Simulation summary

Crystal  Symmetry  System  Functional  Remark  Result
GeSi7  P-43m  As on Ge's site, in the growth that favours it most  r2SCAN with HSE06 band edges  -  formation energy with the Fermi level at midgap 0.26 eV
anatase TiO2  I41/amd  N on O's site next to interstitial H  r2SCAN meta-GGA  N_O–H_i(+6) may not be converged  metastable ε(+7/+6) − Ev 0.14 eV; metastable ε(+6/+5) − Ev 1.34 eV
Na1 O3 P1  P1̄  nitrogen substitutional on oxygen, Wyckoff site 2i, x = 0.13, y = 0.91, z = 0.24  HSE06 hybrid DFT  further charges may be stable  ε(0/-1) − Ev 2.48 eV; Ec − ε(0/-1) 4.72 eV
strontium niobium oxide Sr₂Nb₅O₉  P4/mmm  (101) surface plane, terminated by a half-occupied layer of O over Nb₂O₂, 2 O and SrNbO and, on the other side, terminated by a half-occupied layer of O over SrNbO, NbO, SrNbO, 2 O and Nb₂O₂  r2SCAN meta-GGA  -  mean surface energy γ 1.61 J m⁻²; azimuthally averaged mean surface stress (tensile > 0) 2.2 N/m
MgZrIrIn intermetallic  F4̄3m  iridium-site vacancy, at the chemical potential limit most favorable to the defect  r2SCAN with HSE06 band edges  -  defect formation energy ΔHD,q (q = +3, EF = EV) 2.80 eV; defect formation energy ΔHD,q (q = +2, EF = EV) 2.39 eV; defect formation energy ΔHD,q (q = +1, EF = EV) 2.10 eV; defect formation energy ΔHD,q (q = 0, EF = EV) 2.89 eV; defect formation energy ΔHD,q (q = -1, EF = EV) 3.82 eV
KNaS  Pnma  S vacancy  HSE06 hybrid DFT  further charges may be stable  ε(+2/+1) − Ev 1.40 eV; Ec − ε(+2/+1) 2.21 eV; ε(+1/0) − Ev 2.58 eV; Ec − ε(+1/0) 1.04 eV
Cd4Te3S  Pmm2  F on S's site, in the growth that favours it most  r2SCAN+rVV10 with HSE06 band edges  -  formation energy with the Fermi level at midgap 0.98 eV
Ca7 N9 Nb1 Si2 (111)  P2₁/m  terminated by N over 5 Ca, from the bulk band edges  r2SCAN meta-GGA  -  E_vac − E_CBM 0.77 eV
Ge1 I6 K2 O18  R3̄  oxygen self-interstitial  r2SCAN with HSE06 band edges  -  no-phonon line energy for electron trapping by the defect in charge state -1 2.14 eV; reorganisation energy λ for electron capture by a centre of charge -1 1.69 eV; mean phonon energy Eph for capture of an electron by the -1 charge state 53 meV; classical energy barrier to non-radiative electron capture by the defect in charge state -1 0.03 eV
ordered Cs₁.₅Na₀.₅MoO₄ (011̄1)  P3̄m1  terminated by a half-occupied layer of Cs over O, from the bulk band edges  HSE06 hybrid DFT  -  E_vac − E_CBM 0.04 eV
ordered Mg₀.₇₅Zn₀.₂₅O  Cm  lithium substitutional on zinc  HSE06 hybrid DFT  further charges may be stable  ε(0/-1) − Ev 0.86 eV; Ec − ε(0/-1) 3.46 eV
P3 S1 Sc6 Se2  C2/m  S–Se antisite pair, charge: 0  r2SCAN meta-GGA  -  energy cost of swapping two nearby atoms 0.00 eV